First-principles data

ωB97M-V/SMD//B3LYP-D4 with no outer waters gives the aqueous equilibrium [Bi(H2O)8]³⁺ + C2H4NO2⁻ ⇌ [Bi(C2H5NO2)(OH)(H2O)3]²⁺ + 4 H2O (ligand, in any protonation state: glycinate) (remark: this method missed its lab check; the method's mean absolute error on like measurements is 8.1 log units) a base-10 logarithm of the binding constant K at 25 °C of 19.4 and a standard reaction Gibbs energy at 25 °C of -110.8 kJ/mol. PBEsol predicts that Y-doped zinc-blende AlN (41.7% of cations replaced) (fully relaxed, single Al28Y20N48 SQS) (remark: not checked against measurements) has an a-axis length of 4.715 angstrom. BEEF-vdW on rev-vdW-DF2 geometries predicts that an ordered monolayer of the carboxylic acid C5H10O2 (R-COOH → RCOO* + H*, R = butyl, H* on a surface anion) on bare m-HfO2(001) surface (packing density 3.79 molecules/nm², 1 per supercell) (remark: this kind of calculation missed its lab check; such changes were mostly too negative; includes a rearrangement of the surface) has a ΔΦ (vacuum level shift, no band bending) of -1.77 eV. LAK on r2SCAN geometries predicts that a Ga atom (bonded to 4 O at 1.82 to 1.87 Å) in amorphous form of InGaZnO4 (undefected host, quenched structure no. 8) (remark: such values missed their lab check; a learned potential made the glass) has a nuclear quadrupole coupling constant C_Q of ⁷¹Ga of 13.2 MHz. r2SCAN predicts that O interstitial at the coincidence-site-lattice interface between B20 CoSi(001) and Ti-terminated TiN(111) (lowest-energy site, one solute atom per 1.15 nm², 6:15 surface unit cell match, twist angle 0°, TiN strain 1.5% and -2.4%) (remark: an idealized interface, with no sites tried inside the TiN; may not be fully relaxed; the host has moments that may be an artifact; the interface was relaxed in a higher electronic state) has a shortest O–Si interatomic distance involving the solute of 1.73 angstrom, a shortest O–Ti interatomic distance involving the solute of 2.01 angstrom, a shortest O–Co interatomic distance involving the solute of 2.32 angstrom, an O solute charge from Bader analysis of -1.53 e and an atomic volume of the O solute (Voronoi) of 9.7 Å3. r2SCAN+rVV10 on rescaled r2SCAN geometries gives a neutral Zr-site vacancy (VZr) in zirconium diboride (ZrB2) [P6/mmm] (referenced to elemental Zr) (remark: not checked against measurements) an E_f of 5.39 eV. rev-vdW-DF2//r2SCAN+rVV10 gives the etch step F2(g) → F (on a further Si) + F (on the site's own Si and its neighbour Si), with the surface's Si-Si parted (the first reaction of F2 near the Si-H end group's bond of (*Si)2(*SiH)SiH) on Si(100)(2×1)-H, one H atop each dimer atom (simulation cell with a 1.18 nm² cross-section parallel to the surface) (remark: not checked against measurements) an energy of reaction, separated reactants to product of -5.72 eV. r2SCAN gives a C-for-P substitution (CP) in cubic aluminum phosphide (charge state -1) an on-site IFC of C (isotropic) of 16.0 eV/Å². RPBE gives diffusion of the Al vacancy along the Σ9 (221)[1-10] symmetric tilt grain boundary in CsCl-type RuAl (remark: not checked against measurements; not relaxed in its magnetic state) an excess migration barrier over bulk for the easiest direction of -0.99 eV and a migration barrier in the easiest direction minus the bulk's, plus the segregation energy of -2.13 eV. RPBE gives platinum dialuminide (PtAl2) [Fm-3m] (fluorite structure, uniaxial tension along [100], all other stress components relaxed) (remark: past the first instability in r2SCAN) a σ_true (tension, ε = 10%) of 6.87 GPa, a σ_true (tension, ε = 12.5%) of 8.38 GPa, a σ_true (tension, ε = 15%) of 10.2 GPa, a σ_true (tension, ε = 17.5%) of 11.9 GPa, a σ_true (tension, ε = 20%) of 13.8 GPa and a σ_true (tension, ε = 22.5%) of 15.8 GPa. HSE06 gives an O vacancy with added N near the interface of amorphous HfO2 on amorphous In2O3 (1.3 Å into the amorphous In2O3 from interface 1) (remark: one site in one model; not checked against measurements) a binding energy Eb referenced to an isolated N atom, positive for a bound state, with the defect charge unchanged at 0 of 3.58 eV. HSE06 at r2SCAN's lattice predicts that interstitial H (H_i) in rutile (titanium dioxide) (charge +1, Cs symmetry, local vibrational mode: the 2nd highest of 2, a bend or wag of H across its bond to O) (remark: the perfect host has unstable modes in r2SCAN) has a harm. freq. of 1065 cm⁻¹. DD-RSH-CAM gives a Ru-for-Cd substitution (RuCd) in wurtzite cadmium selenide an E_ZPL (electron capture, initial charge +1) of 1.39 eV, a relaxation energy E_rel (electron capture, initial charge +1) of 0.24 eV, an average phonon energy ⟨ħω⟩ for electron trapping at a defect of charge +1 of 22 meV, a lower limit of the Huang-Rhys parameter for electron capture at q = +1 of 10.9, a classical nonradiative multiphonon (NMP) barrier for electron capture in charge state +1 of 1.38 eV and a PL peak position for radiative electron capture by the +1 charge state of 1.15 eV. r2SCAN+rVV10 predicts that a surface Ti atom (bonded to 6 Si, and to O of the adsorbate; level with the adsorbate-free surface's top heavy atom) beside adsorbed atomic O on bare C54-TiSi2(001) (coverage 0.64 per nm²) (remark: the thin slab distorts; the surface is metastable, as it has a lower form) has a Ti-Si bond length (min) of 2.54 angstrom, a longest Ti-Si bond distance of 2.93 angstrom and a Ti–O bond length to the adsorbate of 1.88 angstrom. harmonic transition-state theory on rev-vdW-DF2 gives the reaction Rh(MeCp)* + O* → Rh* + cyclo[C(CH3)(O)CHCHCHCH]* on Rh(111) (remark: this method missed its lab check on barriers; the saddle is only one stage's, and another may be higher; a much lower path may exist; DFT didn't follow the whole path) a log10 of the forward rate constant in s⁻¹ at 200 °C, per site at unit coverages of -8.5, a log10 of the forward rate constant in s⁻¹ at 300 °C, per site at unit coverages of -4.8, a log10 of the forward rate constant in s⁻¹ at 400 °C, per site at unit coverages of -2.3 and a log10 of the site-normalized backward rate constant in s⁻¹ at unit coverages, 300 °C of 6.0. PBEsol gives the band of the O-H stretch of OH bonded to Ru and Si (one mode per cell) at the reacting site after the step O-H* + RuCp2 → O-Ru(C5H5)* + CpH on α-cristobalite SiO2(101) surface with 4.9 single silanol groups per nm² (cell covering 1.6 square nanometres) (remark: such values missed their lab check in r2SCAN+rVV10; the product may have lower forms) a harm. freq. of 3694 cm⁻¹. DD-PBE0 gives one added water molecule (whole or as two hydroxyls) in amorphous In-Zn oxide (In:Zn = 1:5) (at a site beside a void where it rests at charge 0 as two hydroxyls, with O bonded to Zn at 1.98 Å, Zn at 2.01 Å, In at 2.25 Å, and O bonded to Zn at 1.98 Å, In at 2.24 Å) (remark: a learned potential made the glass; not checked against measurements, and a related check on crystals missed; one site in one model) an E(2 OH) − E(intact molecule) of -0.86 eV. B2GP-PLYP-D3(BJ)//ωB97X-D3(BJ) predicts that the gas-phase electron-impact dissociative ionization MnH(CO)5 + e⁻ → CO⁺ + MnH(CO)4 + 2e⁻ (remark: not checked against measurements) has a thermochemical threshold at 0 K of 16.32 eV. ωB97M-V/C-PCM//B3LYP-D4 predicts that the aqueous hydrolysis of the Si-O bond of Si(NH2)(OH)2-OSiH3 (SiON cluster model) assisted by H3PO4 (3 added explicit waters, c(etchant) = 1 mol/L, along the associative path) (remark: this method missed its lab check; in ωB97M-V/SMD it lies below a neighboring minimum, so is no barrier from that side) has a TS2 free energy referenced to the free reactants (H-transfer step, T = 25 °C) of 4.2 kJ/mol and a Gibbs free energy of TS3 (H transfer) relative to the separated reactants at 25 °C of 18.9 kJ/mol. HSE06 (partly with r2SCAN force constants) + T-matrix and Boltzmann transport gives a Hf-for-Si substitution (HfSi) in 3C-silicon carbide [F-43m] (electrically neutral) (remark: the same calculation in r2SCAN missed its lab check; rough, as it's largely extrapolated to long waves; from a small supercell, whose images affect the defect strongly) a kL (300 K, defect conc. 1e21 cm⁻³) of 47.8 W/mK. HSE06 (relaxed in HSE06) gives fluorine substituting for oxygen in amorphous indium gallium zinc oxide (In:Ga:Zn = 4:1:1) (fourfold oxygen site, In–O bonds of 2.05, 2.18, 2.26 and 2.46 Å before substitution, εF at the CBM, ½F2 and ½O2 as references) (remark: a learned potential made the glass; not checked against measurements; one site in one model) a formation energy at charge +1 of -1.61 eV and a formation energy at charge -1 of 0.65 eV. r2SCAN gives β-Ga2O3 (C2/m) with Ge on 2.5% of the Ga sites (9.5×10²⁰ cm⁻³) (periodic array of neutral dopants, site beside 4 O, at the undoped r2SCAN lattice, site symmetry m, no spin-orbit coupling) (remark: not checked against measurements; another form is close in energy, and other methods may prefer it) an energy shift of the top of the valence band on doping, with the cores of the host atoms lined up of -0.031 eV, a retained spectral weight at the valence band maximum (VBM) of 97 %, a VBM weight on Ge of 0.0 %, an energy shift of the bottom of the conduction band on doping, with the cores of the host atoms lined up of -0.104 eV, a CBM spectral weight of 99 % and a Ge character of the CBM of 2.4 %. optB88-vdW//PBE0-D3(BJ) gives the gas-phase reaction WOBr2 → WOBr + Br (remark: not checked against measurements; a ground state's spin is unsure) a heat of reaction, ΔH, at 298 K of 393.1 kJ/mol. r2SCAN on r2SCAN+rVV10 geometries gives an F atom (in F6Mo; bonded to Mo; one of 2 alike) of reacted MoF6 (turned into F6MoO (with O from the slab, on Al)) on amorphous Al2O3 with 7.2 F per nm² (coverage 0.90 per nm²) (remark: one small patch, and a learned potential made the glass; the surface is metastable, as it has a lower form; other products may be lower) an initial-state Bader charge of F (no core hole) of -0.53 e.